Ni at the Σ9 symmetric tilt grain boundary with [1-10] tilt axis and (114) habit plane in fcc Cu, Γ = 1/1.08 atoms/nm²; RPBE (remark: the same calculation in r2SCAN missed its lab check); lowest segregation energy, referenced to a substitutional site in bulk Cu (negative values favour segregation): 0.00 eV